Q: What does DFT (r2SCAN) give for GdNi$_3$Sn$_2$ (space group P6/mmm, no. 191)?
A: The magnetization M is 1.26 μ_B/atom.

Q: What does DFT (r2SCAN) give for KTiF$_5$ (space group Imm2, no. 44)?
A: The volume per atom is 17.9 A^3/atom.